| formula | system | method | remark | nearest-neighbor Ge-S distance (charge state +4) [Å] | Ge off-site displacement, q = +4 [Å] | nearest-neighbor Ge-Zn distance (charge state -1) [Å] | Ge off-site displacement, q = -1 [Å] | nearest-neighbor Ge-Zn distance (charge state -2) [Å] | Ge off-site displacement, q = -2 [Å] |
|---|---|---|---|---|---|---|---|---|---|
| sphalerite (ZnS) | Ge substitutional on S | r2SCAN | this charge state isn't settled | 2.42 | 1.83 | 2.30 | 0.08 | 2.27 | 0.05 |